Simulation summary

- P-3m1 Ba3MgNb2O9(0001) grown on P-3m1 Ba5Nb4O15(0001): r2SCAN+rVV10 with HSE06 band edges E_v(Ba3MgNb2O9) - E_v(Ba5Nb4O15) 1.10 eV, E_c(Ba3MgNb2O9) - E_c(Ba5Nb4O15) 1.26 eV
- Fm-3m LiBr(110) deposited on R-3m KNdTe2(10-14): r2SCAN+rVV10 work of separation per unit area 0.375 J m⁻², minimum distance across the interface d_min 2.81 Å, potential step due to the interface dipole 0.0287 eV
- Be3ZnO4 in I-42m: DFT (r2SCAN) calculated energy gap 5.16 eV
- InCuY(11-21) surface in P-62m: DFT (r2SCAN) surface energy 1.19 J m⁻²
- Pnma SrHfO3(010) on F-43m GaAs(100), fit 2: r2SCAN+rVV10 work of separation per unit area 1.38 J m⁻², minimum distance across the interface d_min 1.88 Å, potential step due to the interface dipole -0.637 eV
- P63mc InN(11-20) with a Pm-3m TbHg(100) overlayer, fit 2: r2SCAN+rVV10 with HSE06 band edges (remark: this method failed a lab check: a barrier's change between two metals on one substrate; 4f levels left out) n-type barrier height -0.822 eV, p-type barrier height 1.51 eV
- TaRu2Zn in Fm-3m: DFT (r2SCAN) bulk modulus B 247 GPa
- Fm-3m KF(100) grown on C2221 Y3TaO7(010): r2SCAN+rVV10 with HSE06 band edges E_v(KF) - E_v(Y3TaO7) -2.89 eV, E_c(KF) - E_c(Y3TaO7) 0.444 eV
- Fm-3m LiCl(100) with a Fm-3m AcH2(111) overlayer: r2SCAN+rVV10 with HSE06 band edges (remark: this method failed a lab check: a barrier's change between two metals on one substrate) n-type barrier height 2.28 eV, p-type barrier height 5.62 eV
- Fm-3m BaO(100) deposited on Cmc21 Bi2SiO5(110), fit 2: r2SCAN+rVV10 work of separation per unit area 0.984 J m⁻², minimum distance across the interface d_min 2.09 Å, potential step due to the interface dipole -0.883 eV
- FeTi2 in I4/mcm: DFT (r2SCAN) average volume per atom 15.5 Å³/atom
- Cmcm CaTi2O4(001) deposited on Fd-3m Si(110): r2SCAN+rVV10 (remark: this method failed a lab check: work of separation) work of separation per unit area 1.68 J m⁻²
- Fm-3m NaBr(100) grown on Pbam Bi2Al4O9(100), fit 2: r2SCAN+rVV10 with HSE06 band edges E_v(NaBr) - E_v(Bi2Al4O9) -1.39 eV, E_c(NaBr) - E_c(Bi2Al4O9) 0.0884 eV
- Fm-3m Pt(111) deposited on F-43m CdS(111)A: r2SCAN+rVV10 minimum distance across the interface d_min 2.23 Å, potential step due to the interface dipole 0.161 eV
- Fm-3m ZrC(100) deposited on Fm-3m BaSe(100): r2SCAN+rVV10 (remark: this method failed a lab check: work of separation) work of separation per unit area 0.658 J m⁻²
- C2/c Al2Ge2O7(110) grown on F-43m CdS(110): r2SCAN+rVV10 with HSE06 band edges E_v(Al2Ge2O7) - E_v(CdS) -1.70 eV, E_c(Al2Ge2O7) - E_c(CdS) 1.85 eV